{"compound": "Sr2SnPbSi", "space_group": "Pm", "method": "r2SCAN", "atomic volume [Å3/atom]": 31.2}